Computed values

Within r2SCAN+rVV10, a neutral Te vacancy (site 3 of 3) in Mo2SeTe3 in P3m1 (24-atom cell) is found to have a calculated occupied-unoccupied gap of 0.000 eV. ordered Si0.5Ge0.5 in Imm2 (at a (110) biaxial strain of -1.2%) was studied in GFN1-xTB (tight binding), where its calculated occupied-unoccupied gap equals 0.000 eV. Within DFT-PBE, a neutral As vacancy (next to 3 Al and 1 In) in AlAs3GaIn in P3m1 (supercell size: 24 atoms) (remark: doubtful: the moment doesn't fit the electron count, so bands are partly filled on this k-mesh) is found to have a calculated occupied-unoccupied gap of 0.000 eV. A neutral interstitial H atom in C7Ge in P-43m (supercell size: 64 atoms) was studied in HSE06@PBE, where its calculated occupied-unoccupied gap equals 1.636 eV, its total magnetic moment per cell equals 1 μ_B and its largest atomic spin magnetic moment equals 0.233 μ_B.